SiH₂Cl₂ on the (110) surface of tungsten | rev-vdW-DF2 (remark: some starts fell apart, so it may be short-lived) | shortest adsorbate-to-substrate Si–W bond distance 2.51 angstrom | shortest adsorbate-to-substrate H–W bond distance 1.83 angstrom | shortest adsorbate-to-substrate Cl–W bond distance 2.61 angstrom | d_max(Cl-Si) within the adsorbate 2.26 angstrom | adsorbate Si–H bond length 1.73 angstrom